Computed values

low-density a-InGaZnO4 (ρ = 5.24 g/cm³), O atom (bonded to 2 In and 1 Zn; to 2 In and 2 Zn without the defect; 2.71 Å from the defect) at interstitial H (charge -1; as a hydroxyl; nearest metals Ga at 2.4 Å, Zn at 2.5 Å, Ga at 2.6 Å, Zn at 2.6 Å and Zn at 3.0 Å) by LAK on r²SCAN geometries (remark: such values missed their lab check; a learned potential made the glass; metals trap two of the electrons, and in HSE06 such forms are almost never as stable as charge +1; includes a lasting rearrangement of the glass) => ¹⁷O C_Q 3.69 MHz